compound; system; functional; κL along a in a single 100 nm grain [W/m·K]; b-axis lattice thermal conductivity of a single 100 nm grain [W/m·K]; c-axis lattice thermal conductivity of a single 100 nm grain [W/m·K]
kesterite Cu₂BeSnSe₄; temperature: 300 K; r²SCAN; 3.0; 3.0; 2.6